Computed values

Q: What does PBEsol give for Zn5S4Se in R3m?
A: The frequency of the lowest Γ-point optical mode (negative values denote imaginary frequencies) is 42.33 cm-1.

Q: What does LDA give for a substitutional Te impurity at the Se site (site 1 of 3) in Mo1 S1 Se3 W1 in P3m1 (site fraction 1/12) (remark: doubtful: it includes the strain energy of another functional's geometry)?
A: The substitution energy E_sub is 0.8 eV.

Q: What does PET-MAD-S 1.6 (machine-learned potential) give for the aluminum gallium phosphide AlGa3P4 in P-43m?
A: The ΔE_f is -0.6 eV per atom.

Q: What does r2SCAN give for Ge1 Si1 in Fm-3m?
A: The bulk elastic modulus is 90 GPa.

Q: What does SevenNet-0 (machine-learned potential) give for a neutral Al self-interstitial in titanium indium aluminum nitride Ti4InAlN2 in P-6m2 (32-atom host supercell, chemical potentials taken from the elemental phases)?
A: The ΔE_f is 1.7 eV.

Task: estimate the PBEsol result for the (010) surface plane of indium scandium aluminum oxide InScAl2O6 in P21/c (film thickness 5.1 Å).
Answer: computed bandgap 2.2 eV

Q: What does PBEsol give for a substitutional Zn impurity at the Al site in intermetallic CoAgAl2 in P4/mmm (site fraction 1/16)?
A: The substitution energy E_sub is 0.5 eV.

Task: estimate the LDA result for a substitutional O impurity at the P site in B1 P1 in R3m (site fraction 1/25) (remark: doubtful).
Answer: total magnetization of the cell 0.478 μB and largest single-site spin moment (m_max) 0.016 μB